Simulation summary

[r2SCAN + SOC] ScCuCaTe₂Se (Cmcm) (remark: The undoped crystal's own electrons and holes change the coefficient by 10 μV/K or more up to 10¹⁸ per cm³ at 600 K and up to 10¹⁹ at 900 K, and the second set's often at heavier doping and lower temperature too. Those values hang on the gap, and on giving electrons and holes the same relaxation time. r2SCAN usually makes a gap too narrow. HSE06 gives these bands a gap of 0.84 eV): Seebeck coefficient at zero doping and T = 300 K = 163 uV/K, Seebeck coefficient at zero doping and T = 600 K = 64 uV/K, Seebeck coefficient at zero doping and T = 900 K = 42 uV/K
[r2SCAN + SOC] Cu₃VO₄ (copper(I) vanadate) (I4̄2m) (remark: The undoped crystal's own electrons and holes change the coefficient by 10 μV/K or more up to 10²⁰ per cm³ at 600 K and up to 10²⁰ at 900 K, and the second set's often at heavier doping and lower temperature too. Those values, of which some even have their sign reversed, hang on the gap, and on giving electrons and holes the same relaxation time. r2SCAN usually makes a gap too narrow. HSE06 gives these bands a gap of 1.79 eV): Seebeck coefficient at zero doping and T = 300 K = -417 uV/K, Seebeck coefficient at zero doping and T = 600 K = -264 uV/K, Seebeck coefficient at zero doping and T = 900 K = -210 uV/K